formula & space group & system & method & result \\
\hline
orthorhombic TiSe$_5$ (titanium selenide) & No. 63 & (0 1 0) surface plane & r2SCAN+D4 & ionization potential 4.87 eV \\
B2 AuCd & Pm-3m & - & r2SCAN with the RPA's correction & mean energy of a vacancy set including the random-phase approximation correction 0.64 eV \\